Computed values

AlCuSeS (space group I212121) by AMSET without the carriers' screening of phonons (r²SCAN's bands fitted to HSE06's, with spin-orbit coupling) -> mobility of holes at 600 K by AMSET 10 cm²/(V s), peak power factor with holes at 600 K by AMSET 19.2 μW/(cm K²), Seebeck coefficient with 10¹⁹ holes per cm³ at 600 K by AMSET 503 μV/K, peak figure of merit with holes at 600 K for an assumed lattice 0.65, mobility of holes at 600 K by AMSET along the second-best axis 11 cm²/(V s), rate at which polar phonons scatter holes in the pure crystal at 600 K 125.1 per ps
CdIn2Se4 (space group I-42m) by AMSET without the carriers' screening of phonons (r²SCAN's bands fitted to HSE06's, with spin-orbit coupling) -> mobility of holes at 600 K by AMSET 11 cm²/(V s), peak power factor with holes at 600 K by AMSET 8.5 μW/(cm K²), Seebeck coefficient with 10¹⁹ holes per cm³ at 600 K by AMSET 399 μV/K, peak figure of merit with holes at 600 K for an assumed lattice 0.36, mobility of holes at 600 K by AMSET along the second-best axis 12 cm²/(V s), rate at which polar phonons scatter holes in the pure crystal at 600 K 186.5 per ps
Ni3K2Se4 (space group Fddd) by AMSET without the carriers' screening of phonons (r²SCAN's bands fitted to HSE06's, with spin-orbit coupling) -> mobility of holes at 600 K by AMSET 9 cm²/(V s), peak power factor with holes at 600 K by AMSET 13.2 μW/(cm K²), Seebeck coefficient with 10¹⁹ holes per cm³ at 600 K by AMSET 483 μV/K, peak figure of merit with holes at 600 K for an assumed lattice 0.59, mobility of holes at 600 K by AMSET along the second-best axis 13 cm²/(V s), rate at which polar phonons scatter holes in the pure crystal at 600 K 202.7 per ps
GaInCu2TeS3 (space group P1), temperature: 600, bands: hse06, carriers: holes, doping: 19 by AMSET without the carriers' screening of phonons (r²SCAN's bands fitted to HSE06's, without spin-orbit coupling) -> mobility of holes at 600 K by AMSET 20 cm²/(V s), mobility of holes at 600 K by AMSET along the second-best axis 19 cm²/(V s), share of polar phonons in the pure crystal's scattering of holes at 600 K 94 %, rate at which polar phonons scatter holes in the pure crystal at 600 K 100.4 per ps, mobility with 10¹⁹ holes per cm³ at 600 K by AMSET 15 cm²/(V s), conductivity with 10¹⁹ holes per cm³ at 600 K by AMSET 24 S/cm
Rb2GeS3 (space group C2/m), temperature: 600, bands: hse06, carriers: holes, doping: 19 by AMSET without the carriers' screening of phonons (r²SCAN's bands fitted to HSE06's, with spin-orbit coupling) -> mobility of holes at 600 K by AMSET 0.0 cm²/(V s), mobility of holes at 600 K by AMSET along the second-best axis 0.0 cm²/(V s), share of polar phonons in the pure crystal's scattering of holes at 600 K 97 %, rate at which polar phonons scatter holes in the pure crystal at 600 K 1782.0 per ps, mobility with 10¹⁹ holes per cm³ at 600 K by AMSET 0.0 cm²/(V s), conductivity with 10¹⁹ holes per cm³ at 600 K by AMSET 0.00 S/cm
sodium monophosphide (NaP) (space group P212121) by AMSET without the carriers' screening of phonons (r²SCAN's bands fitted to HSE06's, with spin-orbit coupling) -> mobility of holes at 600 K by AMSET 5 cm²/(V s), peak power factor with holes at 600 K by AMSET 3.1 μW/(cm K²), Seebeck coefficient with 10¹⁹ holes per cm³ at 600 K by AMSET 406 μV/K, peak figure of merit with holes at 600 K for an assumed lattice 0.17, mobility of holes at 600 K by AMSET along the second-best axis 5 cm²/(V s), rate at which polar phonons scatter holes in the pure crystal at 600 K 366.3 per ps
YSc2N3 (space group P-3m1) by AMSET without the carriers' screening of phonons (r²SCAN's bands fitted to HSE06's, with spin-orbit coupling) -> mobility of holes at 600 K by AMSET 38 cm²/(V s), peak power factor with holes at 600 K by AMSET 13.5 μW/(cm K²), Seebeck coefficient with 10¹⁹ holes per cm³ at 600 K by AMSET 326 μV/K, peak figure of merit with holes at 600 K for an assumed lattice 0.50, mobility of holes at 600 K by AMSET along the second-best axis 37 cm²/(V s), rate at which polar phonons scatter holes in the pure crystal at 600 K 90.2 per ps
Ga2GeTe (space group I-42d) by AMSET without the carriers' screening of phonons (r²SCAN's bands fitted to HSE06's, with spin-orbit coupling) -> mobility of holes at 600 K by AMSET 124 cm²/(V s), peak power factor with holes at 600 K by AMSET 32.9 μW/(cm K²), Seebeck coefficient with 10¹⁹ holes per cm³ at 600 K by AMSET 333 μV/K, peak figure of merit with holes at 600 K for an assumed lattice 0.95, mobility of holes at 600 K by AMSET along the second-best axis 126 cm²/(V s), rate at which polar phonons scatter holes in the pure crystal at 600 K 30.5 per ps
Ba3IrC3N3 (space group P63/m), temperature: 600, carriers: holes, doping: 19 by AMSET, without screening, in r²SCAN with spin-orbit coupling -> mobility of holes at 600 K by AMSET 1 cm²/(V s), Seebeck coefficient with 10¹⁹ holes per cm³ at 600 K by AMSET 541 μV/K, peak power factor with holes at 600 K by AMSET 4.1 μW/(cm K²)
GaZn2NaTe4 (space group I-42m) by AMSET without the carriers' screening of phonons (r²SCAN's bands fitted to HSE06's, with spin-orbit coupling) -> mobility of holes at 600 K by AMSET 16 cm²/(V s), peak power factor with holes at 600 K by AMSET 10.4 μW/(cm K²), Seebeck coefficient with 10¹⁹ holes per cm³ at 600 K by AMSET 400 μV/K, peak figure of merit with holes at 600 K for an assumed lattice 0.46, mobility of holes at 600 K by AMSET along the second-best axis 16 cm²/(V s), rate at which polar phonons scatter holes in the pure crystal at 600 K 136.0 per ps
SnMgTl2Te4 (space group I-42m) by AMSET without the carriers' screening of phonons (r²SCAN's bands fitted to HSE06's, with spin-orbit coupling) -> mobility of holes at 600 K by AMSET 15 cm²/(V s), peak power factor with holes at 600 K by AMSET 3.5 μW/(cm K²), Seebeck coefficient with 10¹⁹ holes per cm³ at 600 K by AMSET 302 μV/K, peak figure of merit with holes at 600 K for an assumed lattice 0.18, mobility of holes at 600 K by AMSET along the second-best axis 21 cm²/(V s), rate at which polar phonons scatter holes in the pure crystal at 600 K 241.2 per ps
Sr5P8 (space group C2/m) by AMSET without the carriers' screening of phonons (r²SCAN's bands fitted to HSE06's, with spin-orbit coupling) -> mobility of holes at 600 K by AMSET 6 cm²/(V s), peak power factor with holes at 600 K by AMSET 3.7 μW/(cm K²), Seebeck coefficient with 10¹⁹ holes per cm³ at 600 K by AMSET 404 μV/K, peak figure of merit with holes at 600 K for an assumed lattice 0.21, mobility of holes at 600 K by AMSET along the second-best axis 6 cm²/(V s), rate at which polar phonons scatter holes in the pure crystal at 600 K 287.6 per ps
Al2Bi4S9 (space group P-3c1) by AMSET without the carriers' screening of phonons (r²SCAN's bands fitted to HSE06's, with spin-orbit coupling) -> mobility of holes at 600 K by AMSET 13 cm²/(V s), peak power factor with holes at 600 K by AMSET 3.2 μW/(cm K²), Seebeck coefficient with 10¹⁹ holes per cm³ at 600 K by AMSET 314 μV/K, peak figure of merit with holes at 600 K for an assumed lattice 0.17, mobility of holes at 600 K by AMSET along the second-best axis 11 cm²/(V s), rate at which polar phonons scatter holes in the pure crystal at 600 K 193.8 per ps
Ga4GeSb2Te (space group I-4), temperature: 600, bands: hse06, carriers: holes, doping: 19 by AMSET without the carriers' screening of phonons (r²SCAN's bands fitted to HSE06's, with spin-orbit coupling) -> mobility of holes at 600 K by AMSET 214 cm²/(V s), mobility of holes at 600 K by AMSET along the second-best axis 217 cm²/(V s), share of polar phonons in the pure crystal's scattering of holes at 600 K 82 %, rate at which polar phonons scatter holes in the pure crystal at 600 K 18.1 per ps, mobility with 10¹⁹ holes per cm³ at 600 K by AMSET 138 cm²/(V s), conductivity with 10¹⁹ holes per cm³ at 600 K by AMSET 221 S/cm
pyrite-type CdS2 (space group Pa-3) by AMSET without the carriers' screening of phonons (r²SCAN's bands fitted to HSE06's, with spin-orbit coupling) -> mobility of holes at 600 K by AMSET 14 cm²/(V s), peak power factor with holes at 600 K by AMSET 15.2 μW/(cm K²), Seebeck coefficient with 10¹⁹ holes per cm³ at 600 K by AMSET 438 μV/K, peak figure of merit with holes at 600 K for an assumed lattice 0.60, mobility of holes at 600 K by AMSET along the second-best axis 14 cm²/(V s), rate at which polar phonons scatter holes in the pure crystal at 600 K 220.7 per ps
Cu2MgSiSe4 (space group Pmn21), temperature: 600, carriers: holes, doping: 19 by AMSET, without screening, in r²SCAN with spin-orbit coupling -> mobility of holes at 600 K by AMSET 10 cm²/(V s), Seebeck coefficient with 10¹⁹ holes per cm³ at 600 K by AMSET 438 μV/K, peak power factor with holes at 600 K by AMSET 7.9 μW/(cm K²)
TaSr3As3O (space group Pnma) by AMSET without the carriers' screening of phonons (r²SCAN's bands fitted to HSE06's, with spin-orbit coupling) -> mobility of holes at 600 K by AMSET 4 cm²/(V s), peak power factor with holes at 600 K by AMSET 2.0 μW/(cm K²), Seebeck coefficient with 10¹⁹ holes per cm³ at 600 K by AMSET 387 μV/K, peak figure of merit with holes at 600 K for an assumed lattice 0.12, mobility of holes at 600 K by AMSET along the second-best axis 6 cm²/(V s), rate at which polar phonons scatter holes in the pure crystal at 600 K 317.6 per ps
BeCu2GeS4 (space group I-4), temperature: 600, bands: hse06, carriers: holes, doping: 19 by AMSET without the carriers' screening of phonons (r²SCAN's bands fitted to HSE06's, with spin-orbit coupling) -> mobility of holes at 600 K by AMSET 26 cm²/(V s), mobility of holes at 600 K by AMSET along the second-best axis 24 cm²/(V s), share of polar phonons in the pure crystal's scattering of holes at 600 K 97 %, rate at which polar phonons scatter holes in the pure crystal at 600 K 71.4 per ps, mobility with 10¹⁹ holes per cm³ at 600 K by AMSET 17 cm²/(V s), conductivity with 10¹⁹ holes per cm³ at 600 K by AMSET 27 S/cm
Hg2MgS3 (space group Imm2) by AMSET without the carriers' screening of phonons (r²SCAN's bands fitted to HSE06's, with spin-orbit coupling) -> mobility of holes at 600 K by AMSET 5 cm²/(V s), peak power factor with holes at 600 K by AMSET 9.7 μW/(cm K²), Seebeck coefficient with 10¹⁹ holes per cm³ at 600 K by AMSET 451 μV/K, peak figure of merit with holes at 600 K for an assumed lattice 0.38, mobility of holes at 600 K by AMSET along the second-best axis 4 cm²/(V s), rate at which polar phonons scatter holes in the pure crystal at 600 K 365.5 per ps
GeSi2Te6 (space group C2/c) by AMSET without the carriers' screening of phonons (r²SCAN's bands fitted to HSE06's, with spin-orbit coupling) -> mobility of holes at 600 K by AMSET 48 cm²/(V s), peak power factor with holes at 600 K by AMSET 6.4 μW/(cm K²), Seebeck coefficient with 10¹⁹ holes per cm³ at 600 K by AMSET 284 μV/K, peak figure of merit with holes at 600 K for an assumed lattice 0.31, mobility of holes at 600 K by AMSET along the second-best axis 39 cm²/(V s), rate at which polar phonons scatter holes in the pure crystal at 600 K 64.9 per ps
Na2AuP (space group Cmcm) by AMSET without the carriers' screening of phonons (r²SCAN's bands fitted to HSE06's, with spin-orbit coupling) -> mobility of holes at 600 K by AMSET 11 cm²/(V s), peak power factor with holes at 600 K by AMSET 14.0 μW/(cm K²), Seebeck coefficient with 10¹⁹ holes per cm³ at 600 K by AMSET 428 μV/K, peak figure of merit with holes at 600 K for an assumed lattice 0.54, mobility of holes at 600 K by AMSET along the second-best axis 7 cm²/(V s), rate at which polar phonons scatter holes in the pure crystal at 600 K 201.3 per ps
Ge2SeS2 (space group Cc) by AMSET without the carriers' screening of phonons (r²SCAN's bands fitted to HSE06's, with spin-orbit coupling) -> mobility of holes at 600 K by AMSET 5 cm²/(V s), peak power factor with holes at 600 K by AMSET 6.7 μW/(cm K²), Seebeck coefficient with 10¹⁹ holes per cm³ at 600 K by AMSET 463 μV/K, peak figure of merit with holes at 600 K for an assumed lattice 0.29, mobility of holes at 600 K by AMSET along the second-best axis 3 cm²/(V s), rate at which polar phonons scatter holes in the pure crystal at 600 K 267.8 per ps
Al2Te2Se (space group Cc) by AMSET without the carriers' screening of phonons (r²SCAN's bands fitted to HSE06's, with spin-orbit coupling) -> mobility of holes at 600 K by AMSET 13 cm²/(V s), peak power factor with holes at 600 K by AMSET 6.4 μW/(cm K²), Seebeck coefficient with 10¹⁹ holes per cm³ at 600 K by AMSET 386 μV/K, peak figure of merit with holes at 600 K for an assumed lattice 0.31, mobility of holes at 600 K by AMSET along the second-best axis 14 cm²/(V s), rate at which polar phonons scatter holes in the pure crystal at 600 K 141.2 per ps
RbK2Ag3P2 (space group R-3m) by AMSET without the carriers' screening of phonons (r²SCAN's bands fitted to HSE06's, with spin-orbit coupling) -> mobility of holes at 600 K by AMSET 7 cm²/(V s), peak power factor with holes at 600 K by AMSET 6.6 μW/(cm K²), Seebeck coefficient with 10¹⁹ holes per cm³ at 600 K by AMSET 430 μV/K, peak figure of merit with holes at 600 K for an assumed lattice 0.32, mobility of holes at 600 K by AMSET along the second-best axis 8 cm²/(V s), rate at which polar phonons scatter holes in the pure crystal at 600 K 272.9 per ps
GaNbI8 (space group C2/m), temperature: 600, bands: hse06, carriers: holes, doping: 19 by AMSET without the carriers' screening of phonons (r²SCAN's bands fitted to HSE06's, with spin-orbit coupling) -> mobility of holes at 600 K by AMSET 1 cm²/(V s), mobility of holes at 600 K by AMSET along the second-best axis 1 cm²/(V s), share of polar phonons in the pure crystal's scattering of holes at 600 K 92 %, rate at which polar phonons scatter holes in the pure crystal at 600 K 343.3 per ps, mobility with 10¹⁹ holes per cm³ at 600 K by AMSET 1 cm²/(V s), conductivity with 10¹⁹ holes per cm³ at 600 K by AMSET 1 S/cm
Ca2Sr2Sb2O (space group I4/mmm) by AMSET without the carriers' screening of phonons (r²SCAN's bands fitted to HSE06's, with spin-orbit coupling) -> mobility of holes at 600 K by AMSET 18 cm²/(V s), peak power factor with holes at 600 K by AMSET 6.2 μW/(cm K²), Seebeck coefficient with 10¹⁹ holes per cm³ at 600 K by AMSET 335 μV/K, peak figure of merit with holes at 600 K for an assumed lattice 0.30, mobility of holes at 600 K by AMSET along the second-best axis 24 cm²/(V s), rate at which polar phonons scatter holes in the pure crystal at 600 K 222.0 per ps
Sn2Ni2NbSc (space group R3m) by AMSET without the carriers' screening of phonons (r²SCAN's bands fitted to HSE06's, with spin-orbit coupling) -> mobility of holes at 600 K by AMSET 27 cm²/(V s), peak power factor with holes at 600 K by AMSET 55.8 μW/(cm K²), Seebeck coefficient with 10¹⁹ holes per cm³ at 600 K by AMSET 485 μV/K, peak figure of merit with holes at 600 K for an assumed lattice 1.41, mobility of holes at 600 K by AMSET along the second-best axis 40 cm²/(V s), rate at which polar phonons scatter holes in the pure crystal at 600 K 42.1 per ps
ZnCd2Se3 (space group Cc) by AMSET without the carriers' screening of phonons (r²SCAN's bands fitted to HSE06's, with spin-orbit coupling) -> mobility of holes at 600 K by AMSET 12 cm²/(V s), peak power factor with holes at 600 K by AMSET 9.1 μW/(cm K²), Seebeck coefficient with 10¹⁹ holes per cm³ at 600 K by AMSET 410 μV/K, peak figure of merit with holes at 600 K for an assumed lattice 0.40, mobility of holes at 600 K by AMSET along the second-best axis 12 cm²/(V s), rate at which polar phonons scatter holes in the pure crystal at 600 K 169.9 per ps
sulvanite NbCu3Te4 (space group P-43m), temperature: 600, bands: hse06, carriers: holes, doping: 19 by AMSET without the carriers' screening of phonons (r²SCAN's bands fitted to HSE06's, with spin-orbit coupling) -> mobility of holes at 600 K by AMSET 163 cm²/(V s), mobility of holes at 600 K by AMSET along the second-best axis 163 cm²/(V s), share of polar phonons in the pure crystal's scattering of holes at 600 K 85 %, rate at which polar phonons scatter holes in the pure crystal at 600 K 17.1 per ps, mobility with 10¹⁹ holes per cm³ at 600 K by AMSET 83 cm²/(V s), conductivity with 10¹⁹ holes per cm³ at 600 K by AMSET 134 S/cm
Zn2TeS (space group I-42d), temperature: 600, bands: hse06, carriers: holes, doping: 19 by AMSET without the carriers' screening of phonons (r²SCAN's bands fitted to HSE06's, with spin-orbit coupling) -> mobility of holes at 600 K by AMSET 14 cm²/(V s), mobility of holes at 600 K by AMSET along the second-best axis 12 cm²/(V s), share of polar phonons in the pure crystal's scattering of holes at 600 K 95 %, rate at which polar phonons scatter holes in the pure crystal at 600 K 142.1 per ps, mobility with 10¹⁹ holes per cm³ at 600 K by AMSET 12 cm²/(V s), conductivity with 10¹⁹ holes per cm³ at 600 K by AMSET 18 S/cm
GaMg2AgS4 (space group Pmn21), temperature: 600, bands: hse06, carriers: holes, doping: 19 by AMSET without the carriers' screening of phonons (r²SCAN's bands fitted to HSE06's, with spin-orbit coupling) -> mobility of holes at 600 K by AMSET 1 cm²/(V s), mobility of holes at 600 K by AMSET along the second-best axis 1 cm²/(V s), share of polar phonons in the pure crystal's scattering of holes at 600 K 88 %, rate at which polar phonons scatter holes in the pure crystal at 600 K 424.4 per ps, mobility with 10¹⁹ holes per cm³ at 600 K by AMSET 1 cm²/(V s), conductivity with 10¹⁹ holes per cm³ at 600 K by AMSET 1 S/cm
Sr3RhC3N3 (space group P63/m) by AMSET without the carriers' screening of phonons (r²SCAN's bands fitted to HSE06's, with spin-orbit coupling) -> mobility of holes at 600 K by AMSET 0.0 cm²/(V s), peak power factor with holes at 600 K by AMSET 2.4 μW/(cm K²), Seebeck coefficient with 10¹⁹ holes per cm³ at 600 K by AMSET 608 μV/K, peak figure of merit with holes at 600 K for an assumed lattice 0.14, mobility of holes at 600 K by AMSET along the second-best axis 0.0 cm²/(V s), rate at which polar phonons scatter holes in the pure crystal at 600 K 885.2 per ps